Calculated properties

| formula | symmetry | case | theory | ⁶⁹Ga nuclear quadrupole coupling eQV_zz/h [MHz] | local spin population from Voronoi analysis [electrons] |
|---|---|---|---|---|---|
| wurtzite gallium mononitride | P63mc | Fe_Ga-Be_i complex, charge +1, spin 2, about Cs symmetry, nucleus: Ga with 4 N at 1.88 to 2.02 Å and 1 Be at 2.27 Å, 3.6 Å from the atom with the most spin, mean of 2 alike | DD-PBE0 on HSE06 geometries | 35.9 | 0.005 |